- tetragonal WPd3 in I4/mmm: r2SCAN meta-GGA net magnetic moment μ 0.00 Bohr magnetons per atom
- trigonal Zr4Se7S in P3m1: r²SCAN+rVV10 net magnetic moment μ 0.00 Bohr magnetons per atom
- monoclinic NdCo2Al in C2/m: r2SCAN meta-GGA (remark: 4f moments left out) net magnetic moment μ 0.00 Bohr magnetons per atom
- monoclinic CsLiAl2Te2Se2 in C2/m: r²SCAN+rVV10 net magnetic moment μ 0.00 Bohr magnetons per atom